Computed values

When FePt3Zn2 (space group P4/mmm) is calculated with PBEsol+DMFT, the largest lasting moment of a d shell in the paramagnet is 2.850 μB and the largest instantaneous moment of a d shell is 2.975 μB.